Calculated properties

compound, method, remark, adatom–surface-atom exchange energy [eV]
Ta monomer on Au(111), r2SCAN+rVV10, "the adatom is metastable, as it's lower once it enters or rearranges the surface", -2.701